* ThIrPb [P-62m]: PBEsol formation energy per atom -0.62 eV/atom
* MoRu$_{11}$ [R32]: PET-MAD-S 1.6 (machine-learned potential) formation energy per atom -0.02 eV/atom
* BaCo$_3$Ru$_4$O$_{12}$ [Im-3]: PBE+U formation energy per atom -1.55 eV/atom
* IrCu [P4/mmm]: PBE formation energy per atom 0.27 eV/atom
* silicon diselenide (SiSe$_2$) [P-3m1]: PBEsol+D3 formation energy per atom -0.38 eV/atom; vs observed: SiSe2 (phase not stated): formation enthalpy = -177.6 kJ/mol, or -0.6136 eV/atom (single crystal, 298.15 K, fluorine combustion calorimetry)
* ScAl$_2$BN$_4$ [P3m1]: r2SCAN formation energy per atom -1.22 eV/atom
* GaAlSb2 [Pmc21]: PBE formation energy per atom -0.14 eV/atom
* InGaS2 [R3m]: LDA (remark: doubtful: it includes the strain energy of another functional's geometry) formation energy per atom -0.64 eV/atom
* HfNi2Sb [P63/mmc]: LDA (remark: doubtful: it includes the strain energy of another functional's geometry) formation energy per atom -0.60 eV/atom
* TaNi$_3$Cu$_3$Ga [Pmmm]: revTPSS (remark: doubtful: it includes the strain energy of another functional's geometry) formation energy per atom -0.08 eV/atom
* K2PtI6 [Fm-3m]: PET-OMat-S (machine-learned potential) formation energy per atom -0.89 eV/atom
* Lu2CuGa8 [P4/mmm]: PBE formation energy per atom -0.36 eV/atom
* TiWAl$_6$ [C2/m]: PBEsol formation energy per atom -0.29 eV/atom
* In3GaSe3S [P3m1]: PBE+D3(BJ) formation energy per atom -0.51 eV/atom
* NaCuInS$_3$ [Imm2]: PBE formation energy per atom -0.37 eV/atom
* InAl5N6 [P3m1]: r2SCAN (remark: doubtful: it includes the strain energy of another functional's geometry) formation energy per atom -1.29 eV/atom
* VMoSe$_2$Te$_2$, two-dimensional crystal: PBEsol formation energy per atom -0.42 eV/atom
* TaMoRu2Co2 [Imm2, No. 44]: PBEsol formation energy per atom 0.00 eV/atom
* SnCSi$_2$O$_8$ [Immm]: PBEsol formation energy per atom -1.56 eV/atom
* Sn3Zn2O5 [R-3m]: r2SCAN (remark: doubtful: it includes the strain energy of another functional's geometry) formation energy per atom -0.93 eV/atom
* TaCoMo [P3m1]: PBE formation energy per atom 0.16 eV/atom
* Hf$_2$Si$_2$SO$_7$ [Cm]: PBE formation energy per atom -2.71 eV/atom
* PtCuAl$_2$ [P4mm]: MACE-MPA-0 (machine-learned potential) formation energy per atom -0.55 eV/atom
* ordered Hf$_{0.8}$Zr$_{0.2}$Se$_2$ [P-3m1]: PBE+D3(BJ) formation energy per atom -1.34 eV/atom
* ordered Si$_{2.5}$Ge$_{0.5}$C$_2$ [R3m]: PET-MAD-S 1.6 (machine-learned potential) formation energy per atom -0.04 eV/atom
* ordered BaZr$_{0.5}$Hf$_{0.5}$O$_3$ [P4/mmm], started as Pmmm: PBE formation energy per atom -3.34 eV/atom
* B19 TiPd [Pmma]: PBE formation energy per atom -0.54 eV/atom
* SrCePdO$_4$ [I4mm]: rVV10 (remark: doubtful: it includes the strain energy of another functional's geometry) formation energy per atom -2.35 eV/atom
* AgPbSn [Fmmm]: LDA formation energy per atom 0.01 eV/atom
* ZnSiN2 [P-6m2]: PET-OMAD-S (machine-learned potential) (remark: doubtful: it includes the strain energy of another functional's geometry) formation energy per atom 0.30 eV/atom
* Mn$_7$Fe$_4$CuO$_{16}$ [C222]: PBE+U formation energy per atom -1.84 eV/atom
* InNaSe [P4/mmm]: PBE formation energy per atom -0.47 eV/atom